Calculations on Ba3IrO6 (barium iridium oxide) (C2/m) with DFT-r2SCAN (remark: not the ground state) yield a shortest distance between two atoms of 1.936 Å. With DFT-r2SCAN, we obtain for Al2V2O7 (aluminum vanadium oxide) (C2/c) a shortest distance between two atoms of 1.721 Å.